First-principles data

Calculations on the (010) surface of Fe2Co in Fmmm (9.9 Å film) with DFT-PBEsol yield a density of states within about 0.2 eV of the Fermi level of 0.856 states/eV per atom, a spin polarisation near the Fermi level of -43.69 % and a largest spin moment on one atom of 2.687 μB. With vdW-DF-cx, we obtain for a neutral Fe vacancy in Li3FeN2 in C2/c (24-atom cell, from the pure elements) (remark: doubtful: it includes the strain energy of another functional's geometry) a formation energy of 1.32 eV. Calculations on brookite titanium dioxide(010) (film thickness 4.6 Å) with DFT-PBE yield a surface energy of 0.59 J/m². Experiment gives TiO2 (brookite, Pbca) a mean surface energy of 1 J/m² (calorimetry). Calculations on a film, in (0001) orientation, of Mn3Sn (ca. 8 Å thick, outermost manganese exchanged for nickel) with DFT-PBEsol yield a density of states within about 0.2 eV of the Fermi level of 0.809 states/eV per atom, a spin polarisation near the Fermi level of -11.97 % and a largest spin moment on one atom of 2.533 μB. Calculations on Ta at the Nb position (Ta_{Nb}) in WC-type niobium nitride (with 5.56% tantalum) with DFT-r2SCAN yield a lattice constant a of 2.952 Å, a lattice constant c of 2.877 Å, a mean distance from the doped site to its 6 nearest neighbours of 2.218 Å and a change in volume per atom of -0.035 %. With DFT (LDA), we obtain for tetragonal ditantalum silicide(101) in No. 140 (film thickness 9.8 Å) a work function of 3.99 eV. With DFT-HSE06, we obtain for a film, in (10-10) orientation, of zinc sulphide (ca. 10 Å thick, outermost sulfur exchanged for tellurium) an electron affinity of 3.02 eV. With DFT-HSE06, we obtain for zinc blende indium antimonide(110) (film thickness 13.8 Å) an electron affinity of 3.79 eV. As measured, it has an electron affinity of 4.59 eV (single crystal, (110) face, photoelectric threshold minus gap). Calculations on In substituting for Bi in a sheet of BiSbTe3 (1 in 4) with DFT-PBE (remark: doubtful) yield a calculated widest gap near the Fermi level of 0.531 eV. With DFT-PBE, we obtain for scheelite-type calcium molybdate(001) in No. 88 (film thickness 11.3 Å) (remark: doubtful: it includes the strain energy of another functional's geometry) a surface energy of 0.42 J/m². Calculations on cubic Co3NiSi8 in No. 221 with DFT-r2SCAN yield a density of states within about 0.4 eV of the Fermi level of 0.233 states/eV per atom. Calculations on β-NaFeO2-type zinc germanium nitride(010) (film thickness 9.6 Å) with DFT-PBEsol yield an ionization energy of 6.04 eV. Calculations on trigonal Ga3AlIn2N6(10-10) in No. 157 (film thickness 4.9 Å) with HSE06@PBE yield an ionization energy of 5.97 eV. Calculations on monoclinic CuGaSSe(010) in No. 9 (film thickness 7.7 Å) with DFT-PBE yield an electron affinity of 3.91 eV. Calculations on In3GaSe3S in Pm with DFT (LDA) (remark: doubtful: the gap is so narrow that the bands may be inverted) yield a hole mass (harmonic mean over directions) of 0.079 m_e. Calculations on P at the Te position (P_{Te}) in trigonal Cd3S2Te in No. 156 (1 in every 4, with -3% equibiaxial strain parallel to (0001) in the ordered crystal's frame) with vdW-DF (remark: doubtful: the moment doesn't fit the electron count, so bands are partly filled on this k-mesh) yield a net spin moment of the cell of 0.552 μB and a largest spin moment on one atom of 0.181 μB.